With r2SCAN+rVV10, we obtain for the band of the Si-C stretch of CH3 bonded to Si (mixed with the wag of SiH2 bonded to C and Ge; one mode per cell) at the reacting site after the step SiH3CH3(g) → SiH2CH3* + H* (at neighbouring atoms of two dimers in one row (bare Ge and bare Ge)) on bare Si(001)-2×1 (cell covering 2.4 square nanometres) (remark: the product may have lower forms) a bond length averaged over the stretching bonds of 1.871 angstrom, a Cartesian spring constant between the bonded atoms along the internuclear axis of 14.1 eV/Å² and a weight of the assigned motion in the band of 64 %.

Calculations on the band of the O-H stretch of weakly hydrogen-bonded OH bonded to Si (2 modes per cell) at the reacting site before the step O-H* + HfBr4 → O-HfBr3* + HBr on Q³ α-cristobalite SiO2(101) surface (4.9 SiOH nm⁻²) (cell covering 1.6 square nanometres) with r2SCAN+rVV10 yield a bond length averaged over the stretching bonds of 0.968 angstrom, a Cartesian spring constant between the bonded atoms along the internuclear axis of 47.1 eV/Å² and a hydrogen-bonded H···O separation of 2.30 angstrom.